[RPBE] Mn3InC (manganese indium carbide) (Pm-3m, No. 221), (100) slab (remark: on the Mn2C side of (100), nearest to Mn): DFT-RPBE energy of side-by-side H2 dissociation products = 0.12 eV
[RPBE] LaPdSi3 (lanthanum palladium silicide) (I4mm, No. 107), (100) slab (remark: on (100), nearest to Si): DFT-RPBE energy of side-by-side H2 dissociation products = 0.25 eV